First-principles data

Calculations on P-3m1 MgO2H2(0001) on Cmc21 Mg2PN3(100) with r²SCAN+rVV10 with HSE06 band edges yield a VBM of MgO2H2 relative to Mg2PN3 of -3.04 eV and a CBM of MgO2H2 relative to Mg2PN3 of -1.64 eV. Calculations on the orthorhombic Zn2SnO4(100) [spinel (110)]/cubic Ar(110) interface with r²SCAN+rVV10 yield a W_sep of 0.194 J/m², a shortest nearest-neighbour distance across the interface of 2.69 angstrom and an interfacial dipole of 0.637 eV. Calculations on a film of 1T'-MoTe2(001) on orthorhombic P(010) with r²SCAN+rVV10 with HSE06 band edges (remark: this method failed a lab check: a barrier's change between two metals on one substrate) yield an electron barrier height of 0.398 eV and a hole barrier height of -0.00481 eV. With HSE06 with r²SCAN's spin-orbit shift, we obtain for ZrSSe/PtSe2 bilayer a calculated energy gap of PtSe2 of 1.74 eV and a calculated energy gap of ZrSSe of 1.38 eV. With r²SCAN+rVV10, we obtain for the hexagonal Ni3N(0001)/rhombohedral Bi2Te3(0001) interface (remark: this method failed a lab check: work of separation) a W_sep of 1.73 J/m². Calculations on Fm-3m Al(100) on Pnnm OsP2(101) with r²SCAN+rVV10 with HSE06 band edges (remark: this method failed a lab check: a barrier's change between two metals on one substrate) yield an electron barrier height of 0.449 eV and a hole barrier height of 0.928 eV. With r²SCAN+rVV10 with HSE06 band edges, we obtain for a hexagonal CdSe(10-10)/rhombohedral UO2F2(0001) stack a VBM of CdSe relative to UO2F2 of 3.20 eV and a CBM of CdSe relative to UO2F2 of 0.347 eV. With r2SCAN, we obtain for CaSc on amorphous Al2O3 (remark: a learned potential made the glass) a Φm of the separated electrode of 2.83 eV and a work of separation W_sep without relaxation of 3.39 J/m². Calculations on Pm-3m Sr3BiN(110) on Fd-3m Si(100), fit 3 with r²SCAN+rVV10 with HSE06 band edges yield a VBM of Sr3BiN relative to Si of 0.0820 eV and a CBM of Sr3BiN relative to Si of -0.309 eV. Calculations on the MgAl2O4(001)–Sn(100) interface with r²SCAN+rVV10 yield an equilibrium interfacial distance d0 of 3.15 angstrom. With r²SCAN+rVV10, we obtain for the tetragonal LiOH(001)/tetragonal SnO2(100) interface a W_sep of 0.267 J/m², a shortest nearest-neighbour distance across the interface of 1.93 angstrom and an interfacial dipole of -0.912 eV. With r²SCAN+rVV10, we obtain for the trigonal Te(10-10)/PbFCl-type LaSF(001) interface a W_sep of 0.307 J/m², a shortest nearest-neighbour distance across the interface of 3.17 angstrom and an interfacial dipole of -0.197 eV.